Simulation summary

r2SCAN+rVV10 run on NaHoF4 (space group P3) finished: calculated density = 6.30 g/cc, decomposition energy (negative if stable) = -37 meV per atom